PrMnNi4 [F-43m, no. 216]; r2SCAN (remark: 4f moments left out); magnetization M: 1.0 μB/atom
RbNaTiO3 [C2/c, no. 15]; r2SCAN+rVV10; cell volume per atom: 15 Å³ per atom
Cs6PtSeI2 [P4mm, no. 99]; r2SCAN+rVV10 (remark: the crystal is unstable); reaction energy for release of solid iodine: 3.21 eV per I atom
MgCoF6 [P-31c]; r2SCAN+U; ΔHf: -2.5 eV atom⁻¹
Ce2LuCo6 [P-3m1, no. 164], no spin; PBE; shear modulus G: 38 GPa; modulus of elasticity: 104 GPa
FeVO3 [R3c]; r2SCAN; ΔHf: -2.2 eV atom⁻¹
Mn5RuO8 [C2/m, no. 12], double counting: fixed, kelvin: 600; PBEsol+DMFT at 600 K with a fixed double counting; magnetic-ion share of the DMFT DOS at the gap edge where that share is smaller (0 if gapless or if a wide band sets the gap): 0.0 %
TlPbI3 [R-3, no. 148]; HSE06; calculated band gap: 3.0 eV; vs measured: TlPbI3 (Cmcm): band gap = 2.3 eV (indirect)
CrRuSbO6 [P4_2nm, no. 102]; r2SCAN; magnetization M: 0.1 μB/atom
AuCrSe2 [R3m]; r2SCAN+rVV10; D_calc: 8.20 g/cc; cohesive energy per atom: 3.66 eV atom⁻¹
Ni2PtO4 [Cmmm, no. 65]; r2SCAN+U; cell volume per atom: 11 Å³ per atom
BaSi2O4S [F-43m, no. 216]; HSE06; magnetization M: 0.0 μB/atom